## SbSeCl (space group P3m1), sheet, 1 layer
TASK results
remark: doubtful
ionization energy: 6.01 eV

## Zr3MgC2 (space group P6_3/mmc), Ar_i (q = 0), 36-atom cell, from the pure elements
PBEsol results
defect formation energy: 3.14 eV